First-principles data

harmonic transition-state theory on RPBE//rev-vdW-DF2 gives Al(CH3CH(CH2)CH3)(acac)* dissociation into Al(acac)* and CH3CH(CH2)CH3* on Al/Rh-terminated RhAl(110) (acac: acetylacetonate) a base-10 logarithm of the forward reaction rate constant in s⁻¹ at 200 °C of 12.3, a base-10 logarithm of the forward reaction rate constant in s⁻¹ at 300 °C of 12.7, a base-10 logarithm of the forward reaction rate constant in s⁻¹ at 400 °C of 13.1 and a log10 of the reverse rate coefficient in s⁻¹ per surface site at 300 °C, for unit coverages of the reacting species of 4.7.
harmonic transition-state theory on optB88-vdW//rev-vdW-DF2 predicts that the surface reaction CH3N(CH3)CH2CHN(CH3)CH3_ads → CH3N(CH3)CH2CHN(CH2)CH3_ads + H_ads on CoAl(110), Al/Co termination (remark: the same calculation in rev-vdW-DF2 missed its lab check on barriers) has a base-10 logarithm of the forward reaction rate constant in s⁻¹ at 200 °C of 9.0, a base-10 logarithm of the forward reaction rate constant in s⁻¹ at 300 °C of 9.7, a base-10 logarithm of the forward reaction rate constant in s⁻¹ at 400 °C of 10.3 and a log10 of the reverse rate coefficient in s⁻¹ per surface site at 300 °C, for unit coverages of the reacting species of 4.5.
r²SCAN+rVV10 gives monoclinic (P21/c) ZrO2 with Mg on 3.12% of the cation sites and Ta on 6.25% of the cation sites (stress-free, one quasi-random Zr29Ta2MgO64 cell) (remark: not checked against measurements) a shortest lattice parameter of the pseudocubic cell of 5.111 Å, a median of the three pseudocubic lattice parameters of 5.215 Å and a longest pseudocubic lattice parameter of 5.279 Å.
DFT-LDA predicts that bilayer InSe (parallel, AbbA BccB → AbbA CaaC sliding) (+1% equibiaxial strain, bottom-up stacking notation, uppercase anions) (remark: not checked against measurements; the LDA lacks long-range dispersion) has an interlayer binding energy of 10.55 meV/Å².
ωB97M-V//ωB97X-D3(BJ) gives gaseous MoO(SiH2Cl)Cl2 a ground-state spin degeneracy 2S+1 of 2.
r²SCAN-D4//ωB97X-D3(BJ) predicts that the electron-induced dipolar dissociation of gaseous HfH3Cl into Cl⁻ and HfH3⁺ (remark: not checked against measurements) has a thermochemical threshold at 0 K of 9.49 eV.
ωB97M-V/SMD//B3LYP-D4 predicts that the aqueous cleavage of the Si-H bond of Si(OSiH3)3-H (a cluster model of silicon's native oxide) by two HF (reactants plus 3 explicit H2O, preformed etchant complex conc. 1 M, associative mechanism) (remark: this method missed its lab check; the change with temperature is unreliable) has an activation free energy at 80 °C (largest rise from the reactants or any earlier minimum) of 102.7 kJ/mol and a log10 of the Eyring rate constant per bond (s⁻¹) at 80 °C and 1 M preassociated etchant of -2.3.
r²SCAN+rVV10 predicts that rearranged amorphous SiO2 with free OH groups after adsorption of 2.8 HCl/nm² (in-plane supercell area: 1.45 nm2) (remark: a rebuilt layer, which a real surface needn't reach; from a provisional projection; one patch of a glass that a learned potential made) has an average H–O ICOHP of added H bonded to 1 O of -9.18 eV and an average H–O ICOBI of added H atoms coordinated to 1 O of 0.75.